Calculated properties

compound; symmetry; system; method; result
HfN₅Zr₄; No. 166; +1.5% uniaxial strain along [0001]; PET-MAD-S 1.6 (machine-learned potential); "E_strained − E_unstrained 2.081 meV/atom; applied uniaxial stress (σ > 0 for tension) 3.755 GPa"
Ge₂NiRu; No. 26; -; LDA; E_form -0.34 eV/atom